Compound & Case & Theory & Remark & Result \\
\hline
one W atom replacing one Si atom 1.4 Å under the Si-terminated (111) face of NiSi$_{2}$ & - & BEEF-vdW on rescaled rev-vdW-DF2 geometries & the same calculation in rev-vdW-DF2 missed its lab check on pure metals & energy to replace one silicon atom with tungsten using the elemental solids as reservoirs 1.71 eV; ΔE$_{seg}$ (this site minus the equivalent site at 4.6 Å depth) 0.43 eV \\
substitutional Cl at the Nb site 3.3 Å below the Si-terminated NbSi$_{2}$(10$\bar{1}$2) surface & off-site relaxation of Cl & r2SCAN+rVV10 on rescaled rev-vdW-DF2 geometries & the same calculation in rev-vdW-DF2 missed its lab check on pure metals; a host atom moved far off its site; metastable, as a structure with a displaced host atom lies lower & Cl_Nb defect formation energy with chemical potentials fixed by gas-phase HCl minus ½ H$_{2}$ for Cl and the elemental solid for Nb 5.58 eV; ΔE$_{seg}$ (this site minus the equivalent site at 4.1 Å depth) -0.48 eV \\